{"formula": "monoclinic Bi₂MgCa₃I₂", "sg": "Cc", "xc": "r2SCAN", "volume [Å³/atom]": 35.3}
{"formula": "hexagonal Al₉Nb₂Zr₄Mg₂Sc₂", "sg": "P-6m2", "xc": "r2SCAN", "volume [Å³/atom]": 18.5}
{"formula": "orthorhombic FeZrSi", "sg": "Pnma", "xc": "r2SCAN", "volume [Å³/atom]": 15.4}
{"formula": "Lu2SnS4", "sg": "P41212", "xc": "r2SCAN", "volume [Å³/atom]": 26.0}
{"formula": "tetragonal H₂SiCO", "sg": "P4/m", "xc": "r²SCAN+rVV10", "volume [Å³/atom]": 10.0}
{"formula": "RbMgSb", "sg": "P4/nmm", "xc": "r2SCAN", "volume [Å³/atom]": 34.1}
{"formula": "monoclinic Mn₂Ce₂C₃", "sg": "C2/m", "xc": "PBEsol", "volume [Å³/atom]": 13.0}
{"formula": "orthorhombic Ta₂SbO₆F₃", "sg": "I222", "xc": "r2SCAN", "volume [Å³/atom]": 15.0}
{"formula": "MgIn4Te4", "sg": "R-3m", "xc": "r²SCAN+rVV10", "volume [Å³/atom]": 32.2}
{"formula": "tetragonal Y₄Te₄S", "sg": "I4/m", "xc": "r2SCAN", "volume [Å³/atom]": 30.1}
{"formula": "triclinic SrBaC₃", "sg": "P-1", "xc": "r²SCAN+rVV10", "volume [Å³/atom]": 18.7}
{"formula": "tetragonal VBO₄", "sg": "I-4", "xc": "HSE06", "volume [Å³/atom]": 14.6}